Calculated properties

- HfO₂ with the monoclinic P21/c structure, Fe acceptors on 18.8% of the cation sublattice, O-site vacancies (4.69%) providing charge compensation, stress-free, one quasi-random Hf26Fe6O61 cell: r2SCAN+rVV10 (remark: not checked against measurements; an electronic state is unsure) Hill bulk modulus 188 GPa, Hill shear modulus 86 GPa
- Al₃Sc (No. 221), V_Sc at the (111) CTB (coherent twin boundary), a mirror twin: r2SCAN (VASP) (remark: not checked against measurements; the reference site may not be converged) segregation energy (on the site nearest the fault plane, negative if bound) -0.098 eV, segregation energy (on the lowest site near the fault, negative if bound) -0.123 eV
- an isolated pair of neutral Cl and K atoms, lowest electronic state found, classical scattering by the repulsive part of the potential, by centre-of-mass energy: scalar-relativistic r2SCAN (remark: not checked against measurements) momentum-transfer cross section (at 100 eV) 3.53 Å², momentum-transfer cross section (at 300 eV) 2.01 Å², momentum-transfer cross section (at 1000 eV) 0.883 Å², momentum-transfer cross section (at 3000 eV) 0.381 Å²
- aqueous acid attack by H₃O⁺ on cluster-modeled SiO₂ (Si(OH)₃-OSiH₃) with hydrolytic Si-O bond rupture, 1 further explicit water, etchant at 1 mol/L, associative path: PBE0-D3(BJ)/SMD//B3LYP-D4 (remark: this method missed its lab check; with so few waters the separated reactants lie too high, so the etchant seems too reactive) Gibbs energy barrier at 25 °C (largest rise from the reactants or any minimum reached first) 80.1 kJ/mol, log10 of the Eyring rate per bond in s⁻¹ (25 °C, 1 mol/L of etchant) -1.2
- the gas-phase dissociative electron attachment e⁻ + OsO2F → OsO2 + F⁻: PBE0-D3(BJ)//ωB97X-D3(BJ) (remark: not checked against measurements) thermochemical threshold energy at 0 K 1.73 eV
- diffusion of the interstitial H in bulk diamond-cubic Si, charge -1: HSE06 (remark: not checked against measurements; no finite-size charge correction) migration barrier 0.46 eV
- a-SiN:H with 20 at.% H (Si₄₄N₆₂H₂₆ model), reaction Si-N + HF → Si-F + H-N of one molecule with one Si-N bond, at one 1.76 Å bond picked as typical, with the attacked Si bonded to 4 N, and the leaving N to 1 H and 2 Si at angles of 103° and 121° to the bond, in the product: r2SCAN+rVV10 (remark: the glass is a bond-switching model; the attacked bond doesn't fully break) Bader charge of the attacked Si 3.12 e, Bader charge of the leaving N -1.77 e, Bader charge of the molecule's F -0.88 e, Bader charge of the transferred H 0.50 e
- α-Al₂O₃ (0001), clean surface, reaction Al* + CH3COOH(g) → Al(CH3COO)* + H* (on O) at a top Al atom (originally bonded to 3 O), 1.37 nm² cell: ωB97M-V//r2SCAN+rVV10 (remark: not checked against measurements) reaction energy of the ligand's uptake -2.30 eV